First-principles data

Compound & Symmetry & System & Theory & Remark & Result \\
\hline
ordered ZrTa0.5Nb0.5Te4 & P-3m1, #164 & neutral vacancy on the zirconium sublattice, 36-atom cell & r2SCAN+D3(BJ) & - & D(E) averaged from about 0.4 eV below to about 0.4 eV above EF 0.523 states/eV per atom \\
ordered YSc0.5In0.5N2 & Pmm2, #25 & - & DFT (PBEsol) & - & calculated band-gap energy 0.49 eV \\
Ag3Cu7 & P4/mmm & (110) surface, 8.0 Å film & r2SCAN+rVV10 & - & E_surf 1.65 J m-2 \\
CaTeO4 & P2/c & Mg substituting for Ca, 1 in 8 & r2SCAN meta-GGA & - & unit cell dimension a 5.133 angstrom; lattice parameter b 5.792 angstrom; c 5.215 angstrom; average distance from the dopant site to its 6 nearest neighbors 2.193 angstrom; lattice volume change on a per-atom basis -2.040 % \\
Ir2Zn2Ga & P4/mbm, #127 & indium atom occupying a zinc lattice site, 1 in 12 & DFT (PBEsol) & - & D(E) averaged from about 0.4 eV below to about 0.4 eV above EF 0.316 states/eV per atom \\
NiBiAsO5 & P-1, #2 & neutral vacancy on the bismuth sublattice, 32-atom cell, from the pure elements & HSE06 hybrid DFT & doubtful & ΔEf 7.14 eV \\
DyHg & Pm-3m & (110) surface, 5.2 Å film & DFT (PBEsol) & - & magnetic moment per atom 2.33 μ_B/atom \\
ordered Cu2Zn0.5Hg0.5GeSSe3 & Cm, #8 & - & PET-OMAD-S (machine-learned potential) & - & cell volume per atom 21.2 Å³ per atom \\